Compound; Space group; System; Method; Remark; Result
a single Cu adatom on Ag(111); -; unreacted with the surface; DFT (PBEsol); the same calculation in r2SCAN+rVV10 missed its lab check; −E_ads, relative to the free atom (positive for stable adsorption) 2.75 eV
amorphous InGaZnO₄ quenched at 270 K/ps; -; O atom (bonded to 3 In at 2.06 to 2.12 Å), defect-free, quenched sample 6; r2SCAN meta-GGA; "such values missed their lab check; a learned potential made the glass"; "C_Q (e²qQ/h) of ¹⁷O 4.10 MHz; asymmetry η_Q of the quadrupole coupling tensor 0.08"
vacant Mo site on the (211) facet of bcc Mo; -; in a larger cell of 165 sites, ideal cut; RPBE; not checked against measurements; bulk-referenced formation energy 0.73 eV
orthorhombic TiSi₂ (titanium disilicide); Fddd, no. 70; (113) facet, outer planes as cut: Si/Si/Ti/Ti at depths of 0.0/0.6/0.8/1.4 Å, axes: 4.8 × 8.3 × 8.5 Å; optB88-vdW//rev-vdW-DF2; "not checked against measurements; in this method the crystal is unstable against its neighbouring phases"; surface energy σ 2.0 J m-2
H_i defect in amorphous In-Ga oxide, cation ratio In:Ga = 1:1; -; mean over sites; HISS; "a learned potential made the glass; not checked against measurements"; charge transition level ε(+1/-1) below the CBM with the -1 state restricted to the hydride -0.60 eV
β-trisilicon tetranitride; P6₃/m, no. 176; Zr_{Si} center, charge -1, spin 1/2, about Cs symmetry, nucleus: Si with 4 N at 1.65 to 1.75 Å, 3.06 Å from the atom with the most spin, mean of 2 alike; r2SCAN on HSE06 geometries; -; local spin population from Voronoi analysis 0.013 electrons
interstitial O in a stack of monoclinic HfO2(010) between W(110) electrodes with 5.6 more O per nm²; -; 1.5 Å from the electrode's outer plane at interface 1, 9.4×10¹³ per cm²; r2SCAN meta-GGA; "one site in one model; not checked against measurements"; ΔE_f at the gate-electrode Fermi level, O₂ molecules as reference -4.06 eV
Ru; P63/mmc; free-standing 1.49 nm thick (0001) film, 7 atomic layers; RPBE on rescaled r2SCAN geometries; -; g(E_F), electronic density of states per atom at the Fermi level 1.11 states/(eV atom)
gas-phase dissociation MoCl3(OiPr) → MoCl3 + OiPr; -; -; r2SCAN-D4//ωB97X-D3(BJ); not checked against measurements; bond dissociation energy at 0 K 3.49 eV
initially bare amorphous Al2O3, after adsorbing 14.4 HF per nm²; -; removal of one surface atom as H2O(g), 1.11 nm² cell; HSE06//r2SCAN+rVV10; "not checked against measurements; a rebuilt layer, which a real surface needn't reach; an upper bound; one patch of a glass that a learned potential made; the slab may be too thin"; energy cost of removal at the easiest site found, with any ligands abstracted from the surface 0.64 eV
Mg:HfO₂ in the antipolar Pbca phase, 3.12 cation% Mg, with compensating V_O on 1.56% of O sites; -; clamped to the polar phase's (111) plane at +1% biaxial strain, in its own lowest orientation, one quasi-random Hf31MgO63 cell; r2SCAN+rVV10; -; "effective coordination number of magnesium 5.9; mean Mg bond length 2.143 Å; effective coordination number of hafnium 6.7; mean Hf bond length 2.139 Å; effective coordination number of oxygen 3.4; mean O bond length 2.138 Å"
SiHF3 adsorbed on Ni-terminated δ-Ni2Si(100) (axes b < a < c); -; -; detailed balance with unit sticking on rev-vdW-DF2; "this method missed its lab check on binding energies; some starts fell apart, so it may be short-lived"; "desorption rate constant at 200 °C, log10(k/s⁻¹) 5.6; desorption rate constant at 300 °C, log10(k/s⁻¹) 7.4; desorption rate constant at 400 °C, log10(k/s⁻¹) 8.7"
m-zirconium(IV) oxide; -; nearest-neighbor Cl_{O}–C_{O} pair, charge -1, on the O site with 4 Zr at 2.15 to 2.27 Å and the O site with 3 Zr at 2.05 to 2.16 Å; r2SCAN meta-GGA; such values missed their lab check; "initial-state O 1s core-level shift ΔE_B with respect to the perfect crystal for the atom at 2.7 Å from the defect centre -0.32 eV; initial-state O 1s core-level shift ΔE_B with respect to the perfect crystal for the atom at 2.8 Å from the defect centre -0.19 eV; initial-state O 1s core-level shift ΔE_B with respect to the perfect crystal for the atom at 3.0 Å from the defect centre -0.22 eV; initial-state ΔE_B(O 1s), defective minus perfect crystal, for a single atom 3.1 Å from the defect centre (lower signed value of 2 site types there) -0.38 eV; initial-state O 1s core-level binding energy shift relative to the pristine crystal for an atom 3.1 Å from the defect center (higher value of 2 inequivalent site types at that distance) -0.18 eV; initial-state O 1s core-level shift ΔE_B with respect to the perfect crystal for the atom at 3.2 Å from the defect centre -0.15 eV"
monoclinic HfO2; P21/c; Br on O's site, on the O site with 3 Hf neighbours at a mean 2.08 Å, net spin 1 μB at charge +4 and 0 μB at charge +3; HISS; "it has rearranged away from the named sites; one charge is never the lowest (negative U); the host also self-traps holes; such barriers missed their lab check, and real ones can be far lower"; "hole capture barrier E_b (classical, CCD, initial charge state q = +3) 0.11 eV; Marcus hole-capture barrier, q = +3 0.11 eV"
BEt3 adsorbed on α-cristobalite SiO2(101) with 4.9 single silanols per nm²; -; coverage 0.61 per nm², intact; r2SCAN+rVV10; -; "deformation energy of the surface 0.08 eV; adsorbate preparation energy 0.14 eV; interaction energy of the strained adsorbate and surface in the distortion/interaction analysis -0.77 eV; change in nonlocal dispersion energy on adsorption -0.37 eV"
pair of neutral H and Bi atoms in vacuum; -; lowest electronic state found, the interaction energy over the bare nuclei's repulsion; scalar-relativistic r2SCAN; not checked against measurements; "V(r)/[Z₁Z₂e²/(4πε₀r)] at a separation of 0.07 Å 0.520; V(r)/[Z₁Z₂e²/(4πε₀r)] at a separation of 0.1 Å 0.423; V(r)/[Z₁Z₂e²/(4πε₀r)] at a separation of 0.125 Å 0.360; V(r)/[Z₁Z₂e²/(4πε₀r)] at a separation of 0.15 Å 0.308; V(r)/[Z₁Z₂e²/(4πε₀r)] at a separation of 0.2 Å 0.229; V(r)/[Z₁Z₂e²/(4πε₀r)] at a separation of 0.25 Å 0.178"
pair of neutral Ne and Fe atoms in vacuum; -; lowest electronic state found, classical scattering by the repulsive part of the potential, by centre-of-mass energy; scalar-relativistic ωB97M-V; not checked against measurements; "diffusion cross section at 100 eV 2.54 Å²; diffusion cross section at 300 eV 1.39 Å²; diffusion cross section at 1000 eV 0.661 Å²; diffusion cross section at 3000 eV 0.302 Å²"
Si2N2O; Cmc21; vacancy of Si, net spin 0 μB at charge -2 and 1 μB at charge -3, in a metastable form at charge -3; DD-r2SCAN; -; "(3-/2-) level relative to the valence band maximum 4.60 eV; (3-/2-) level's depth below the conduction band minimum 3.45 eV"
Cl_O in a-Ga₂O₃; -; charge -1, as a chloride ion, with two electrons trapped near it, with Cl bonded to Ga at 2.22 Å; r2SCAN meta-GGA; "a learned potential made the glass; the ion has left its site, so it's more like an interstitial near a neutral vacancy"; "harmonic wavenumber of the highest localised defect vibration (host immobilised) 312 cm^-1; net atomic charge of that Cl from Bader analysis -0.66 e"
4H-SiC; P63mc; interstitial Ta, 4H polytype, charge 0, spin 1/2, about C3v symmetry, nucleus: C with 4 Si at 1.79 to 2.00 Å and 1 Ta at 2.20 Å, 2.2 Å from the atom with the most spin, mean of 3 alike; HSE06 hybrid DFT; -; "principal ¹³C hyperfine coupling constant of smallest magnitude -0.13 MHz; A(¹³C) principal value (second largest in magnitude) -0.27 MHz; principal ¹³C hyperfine coupling constant of largest magnitude 12.9 MHz; core spin-polarisation contribution to the ¹³C Fermi contact term -4.62 MHz"
adsorbed Se adatom on a free-standing pentagonal PdSe₂ sheet one layer thick; -; -; dielectric-dependent range-separated hybrid r2SCAN; such values missed their lab check; "(-/0) level relative to the valence band maximum 2.50 eV; (-/0) level's depth below the conduction band minimum 0.31 eV; vacuum-referenced (0/-1) charge transition level -3.80 eV"
Si(111) slab with every first-layer Si singly terminated by H; -; "C atom (in C5H9O2; bonded to 2 C and O) of reacted acetylacetone (enol) (turned into C5H9O2 (with H from the slab, on Si)), coverage 0.87 per nm²"; PBEsol ΔSCF on r2SCAN+rVV10 geometries; other products may be lower; C 1s BE (vs. E_vac of the adsorbate-free surface, one-point calibration to experiment) 290.79 eV
decomposition of adsorbed CH₃NH₂ to adsorbed CH₃ and adsorbed NH₂ on Al-terminated θ-CuAl₂(001); -; -; harmonic transition-state theory on r2SCAN+rVV10//rev-vdW-DF2; the same calculation in rev-vdW-DF2 missed its lab check on barriers; "log10 k_fwd (s⁻¹) at 200 °C -8.1; log10 k_fwd (s⁻¹) at 300 °C -4.3; log10 k_fwd (s⁻¹) at 400 °C -1.7; log10 of the reverse reaction rate per site in s⁻¹ at unit coverages and 300 °C -16.1; log10 of the reactive sticking coefficient at 300 °C -10.7"
TiN (100), bare; -; "reaction [C4H9S]* + MoF6 → F* + [C4H9S]MoF5 at a full inhibitor layer of butanethiol (bound by BuSH → C4H9S* + ½ H2; 5.6 per nm²), less one molecule per cell,, 1.78 nm² cell, gas at 10 Pa"; transition-state theory on optB88-vdW//r2SCAN+rVV10; "not checked against measurements; from a constrained structure, not a true saddle; the adsorbed precursor is ionized, so this holds only at about one per cell; the products lie above the transition state; the reference layer relaxed to a lower form; the top may be a constrained point on the way into the layer; with estimated vibrations"; "log10 of the site-normalized net reaction rate in s⁻¹ at 250 °C, with competing channels neglected -10.8; log10 of the site-normalized net reaction rate in s⁻¹ at 400 °C, with competing channels neglected -3.8; log10 of the site-normalized net reaction rate in s⁻¹ at 550 °C, with competing channels neglected 0.7"